S on Si's site at the Lomer edge dislocation in Si (Fd-3m) (Burgers vector 1/2⟨110⟩, line along ⟨110⟩, glide plane (001), core structure: 5/7 ring, one defect per 15.4 Å of line) was studied in r2SCAN meta-GGA (remark: not checked against measurements; the crystal between the cell's cores is strongly sheared), where its core-site defect level (+1/0) above bulk Ev equals 0.34 eV, its (+2/+1) transition level above the bulk valence band maximum for the defect in bulk material equals 0.23 eV and its (+1/0) transition level above the bulk valence band maximum for the defect in bulk material equals 0.58 eV.
Cl_C at an a-type edge threading dislocation in SiC (P63mc) (polytype 4H, 1/3⟨11-20⟩(1-100) slip system, ξ = [0001], minimum-energy core among those found, linear defect density of 1 per 10.1 Å) was studied in HSE06 on r2SCAN geometries (remark: not checked against measurements), where its (0/-1) transition level above the bulk valence band maximum for the defect in bulk material equals 2.80 eV.